Computed values

Crystal & Space group & Case & Functional & Remark & E$_{vac}$ − E$_{CBM}$ [eV] \\
\hline
Ag3BrI2 & Imm2 & (010) surface, 13.5 Å film & HSEsol & - & 4.03 \\
AuGaSe$_{2}$(101) slab & I-42m, #121 & 5.1 Å thick layer & HSE06 hybrid DFT & - & 3.75 \\
Tl2PtCl5Br & I4mm & (100) surface, 13.8 Å film & r²SCAN+rVV10 & - & 5.55 \\
YMoO$_{3}$(100) slab & Pnma, #62 & 5.9 Å thick layer & DFT (PBEsol) & not the ground state; doubtful & 3.76 \\